the gas-phase dissociation MoCp(CO)(NO)⁻ → MoCp(CO) + NO⁻
functional: ωB97M-V//ωB97X-D3(BJ)
remark: not checked against measurements; a ground state's spin is unsure
dissociation energy (T = 0 K): 4.41 eV